DFT (PBEsol) run on hydroxylated monoclinic HfO2(-111) with terminal and bridging OH densities of 2.3 and 2.3 nm⁻² respectively, band of the O-H stretch of hydrogen-bonded OH bonded to two Hf (one mode per cell) at the reacting site after the step O-H* + HfBr4 → O-HfBr3* + HBr, cell area 1.3 nm² (remark: such values missed their lab check in r2SCAN+rVV10; the product may have lower forms) finished: harmonic wavenumber = 2543 cm-1